PBE+D3(BJ) run on MoTaS2Se2 [P3m1], on the lattice of MoReS2Se2 finished: mean distance to the nearest neighbour = 2.471 Å, mean distance from the Ta site to its 6 nearest neighbours = 2.474 Å
PBEsol run on Mo3AlC2 [P63/mmc] finished: density of states within about 0.4 eV of the Fermi level = 0.706 states/eV per atom
rSCAN run on 3C-carborundum [F-43m], +2.4% uniaxial strain along [001] finished: calculated band gap = 1.59 eV [expt.: unstrained SiC (3C, F-43m): band gap 2.2 eV (298 K)]
PBE run on tetragonal iron nickel nitride (FeNiN) [P4/mmm], +1.5% biaxial strain in the (001) plane finished: magnetic moment = 0.82 μB/atom
PBEsol run on rhombohedral lithium nitrate [R-3c], +1.5% uniaxial strain along [11-20] finished: energy relative to the unstrained cell = 0.367 meV/atom, uniaxial stress, positive in tension = 1.292 GPa
PBE+SOC run on wurtzite ZnSe [P63mc] finished: calculated band gap = 1.29 eV [expt.: band gap 2.8 eV (wurtzite, 300 K, direct)]
rVV10 run on trigonal GeBi2Sb2Se7 [P3m1] finished: volume = 28.2 Å³/atom
r2SCAN run on GaSe, sheet, +1% biaxial strain in its plane finished: calculated band gap = 2.22 eV
PBE run on Y2ScAlO6 [P4/mmm] (remark: doubtful) finished: hole mass (harmonic mean over directions) = 0.725 m_e
HSE06@PBE run on orthorhombic Al4GeSiS10 [Pmn21], +1.6% biaxial strain in the (001) plane, other dimensions held finished: calculated smallest direct gap = 2.956 eV
TPSS run on TaRu3C4 [Cmmm] (remark: doubtful: it includes the strain energy of another functional's geometry) finished: formation energy = 0.47 eV/atom
PBE run on monoclinic NaP2BiSe6 [P21], +1% biaxial strain in the (001) plane, other dimensions held finished: hole mass (harmonic mean over directions) = 1.287 m_e, energy relative to the unstrained cell = 0.595 meV/atom, mean in-plane stress, positive in tension = 0.413 GPa
rev-vdW-DF2 run on WMoBi2Br2 [P-6m2] finished: density of states within about 0.2 eV of the Fermi level = 1.039 states/eV per atom, spin polarisation near the Fermi level = 14.04 %, largest spin moment on one atom = 0.439 μB
r2SCAN run on HfSSe, 2D form finished: calculated band gap = 1.14 eV
PBE run on YGa2N3 [P21/m] finished: electron effective mass = 0.23 m_e
MACE-MPA-0 (machine-learned potential) run on rhombohedral Mg2SnSiO6 [R3], -3% uniaxial strain along [0001] finished: volume = 10.1 Å³/atom
WC run on NaCl-type gadolinium(III) nitride finished: magnetic moment = 3.50 μB/atom [expt.: saturation moment per atom 3.5 μB]
LDA run on gallium monosulfide, 2D form, +3% biaxial strain in its plane finished: electron affinity = 4.77 eV
LDA run on Ga5Al3N8 [Cm], -1.2% biaxial strain in the (001) plane finished: hole mass (harmonic mean over directions) = 0.583 m_e
r2SCAN run on tantalum tin selenide (TaSnSe4), 2D form finished: work function = 5.30 eV
revTPSS run on rhombohedral NbBGe2 [R3m] finished: density of states within about 0.2 eV of the Fermi level = 0.331 states/eV per atom, mean Fermi velocity = 6.580 10⁵ m/s
revTPSS run on RuNi3Ge2Si2 [Pm] finished: density of states within about 0.2 eV of the Fermi level = 0.236 states/eV per atom
PBEsol run on LiGaSiO4 [C2/m], at 4 GPa finished: electron effective mass = 0.42 m_e
r2SCAN run on cubic GeCo [Pm-3m], spins ferromagnetic finished: largest spin moment on one atom = 1.001 μB